According to r2SCAN, Sr₂Zn₃Al [P-6m2] has a formation energy of -0.2 eV/atom.
At the r2SCAN level, Er₃CSe₂ [Immm] shows a formation energy of -1.6 eV/atom.
At the rev-vdW-DF2 level, Pt2B [Pnnm] shows a formation energy of -0.2 eV/atom.
According to r²SCAN+rVV10, Hf₂Zn [I4/mmm] has a formation energy of -0.2 eV/atom.
According to rev-vdW-DF2, LaAsTe [Pnma] has a formation energy of -1.3 eV/atom.
According to r2SCAN, Hf₃GeN₂ [P6₃/mmc] has a formation energy of -1.4 eV/atom.
According to r2SCAN, Fe₅Si₃ [P6₃/mcm] has a formation energy of -0.2 eV/atom. When Fe5Si3 (P63/mcm) is measured, the formation enthalpy is -244.8 kJ/mol.
According to HSE06, inverse spinel Cd2SnO4 [Imma] has a formation energy of -1.3 eV/atom.
According to r2SCAN, LaNi2In2 [P4/nmm] has a formation energy of -0.4 eV/atom.
At the r²SCANh level, AgZn2GaSe4 [I-4] shows a formation energy of -0.7 eV/atom.
According to r2SCAN, Sr4GaSn3 [Amm2] has a formation energy of -0.7 eV/atom.
At the r2SCAN level, ZnInCl₃ [P1] shows a formation energy of -1.2 eV/atom.
At the r2SCAN level, L12 MnPd₃ shows a formation energy of -0.4 eV/atom.
According to r²SCAN+U, Ca₂CuSb₂O₈ [C2/m] has a formation energy of -2.1 eV/atom.
At the HSEsol level, Cd₂SnGeP₄ [I-4] shows a formation energy of -0.1 eV/atom.
According to r2SCAN, Sc₄BS₃ [R-3m] has a formation energy of -1.7 eV/atom.
At the r²SCAN+rVV10 level, Bi3O2S3 [I4/mmm] shows a formation energy of -0.8 eV/atom.
At the HSE06 level, Cd₂ZnO₃ [Imm2] shows a formation energy of -1.2 eV/atom.
At the r2SCAN level, Ca₆HfS₈ [Fm-3m] shows a formation energy of -2.3 eV/atom.
At the r²SCAN+rVV10 level, CaAu6Bi2 [P3m1] shows a formation energy of -0.3 eV/atom.
At the r2SCAN level, In₃VO₆ [R-3] shows a formation energy of -2.0 eV/atom.
At the r²SCAN+rVV10 level, Bi₄Te₅S [Cm] shows a formation energy of -0.3 eV/atom.
At the HSE06 level, CdInAsS [R3m] shows a formation energy of -0.5 eV/atom.
At the r²SCAN+rVV10 level, CsPdSn [Pnma] shows a formation energy of -0.4 eV/atom.
According to r²SCAN+rVV10, Sr₃Ga₂P₄ [Pnnm] has a formation energy of -1.0 eV/atom.
At the r2SCAN level, Ag₂MgGeTe₄ [I-4] shows a formation energy of -0.3 eV/atom.
According to r²SCAN+rVV10, PbAl₂Te₄ [P4/nbm] has a formation energy of -0.5 eV/atom.
At the r2SCAN level, Pt₂Sn [I4/mmm] shows a formation energy of -0.4 eV/atom.
According to r2SCAN, CaTb₂S₄ [I-42d] has a formation energy of -2.4 eV/atom.
At the r²SCAN+rVV10 level, Sn₃Se₄ [R-3m] shows a formation energy of -0.4 eV/atom.
At the HSE06 level, K2HgGeTe4 [I-42m] shows a formation energy of -0.6 eV/atom.
At the r2SCAN level, MoRh₅ [P-62m] shows a formation energy of -0.2 eV/atom.